{"formula": "the reaction IrF* → Ir* + F* on Ir(111) precovered with 23.3 B per nm²", "case": "1.03 nm² cell", "xc": "r²SCAN+rVV10//rev-vdW-DF2", "remark": "the same calculation in rev-vdW-DF2 missed its lab check on clean surfaces' barriers; the surface itself rearranges; the search may have missed a lower arrangement of the layer", "forward barrier Ea,fwd, referenced to the adsorbed reactant [eV]": 0.87, "reverse barrier height, Eb,rev, from products at infinite separation on the surface [eV]": 1.79, "difference in gas-referenced transition-state energy between the covered and clean surfaces (covered − clean) [eV]": -1.79}
{"formula": "oxygen loss from adsorbed HCOOH (HCOOH* → CHOH* + O*) on the Ru(0001) slab carrying 1.9 preadsorbed C5H4Me groups per nm²", "case": "1.59 nm² of surface per periodic cell", "xc": "RPBE//rev-vdW-DF2", "forward barrier Ea,fwd, referenced to the adsorbed reactant [eV]": 0.95}
{"formula": "reaction Al(EtCp)* → Al* + (EtCp)* on Al/Ru-terminated RuAl(110)", "xc": "optB88-vdW//rev-vdW-DF2", "remark": "the same calculation in rev-vdW-DF2 missed its lab check; the barrier may be too low, as DFT didn't follow the whole path; DFT didn't follow the whole path", "forward barrier Ea,fwd, referenced to the adsorbed reactant [eV]": 0.58, "saddle-point energy with respect to the gaseous reactant [eV]": -2.62}
{"formula": "the reaction Rh(acac)(CO)2* → Rh(acac)(CO)* + CO* on Rh(211) precovered with 5.6 CH3 per nm²", "case": "1.78 nm² cell, acac: acetylacetonate", "xc": "r²SCAN+rVV10//rev-vdW-DF2", "remark": "the same calculation in rev-vdW-DF2 missed its lab check on clean surfaces' barriers; the slab's lower magnetic state isn't used", "forward barrier Ea,fwd, referenced to the adsorbed reactant [eV]": 0.21, "saddle-point energy with respect to the gaseous reactant [eV]": -2.76, "difference in gas-referenced transition-state energy between the covered and clean surfaces (covered − clean) [eV]": 1.88}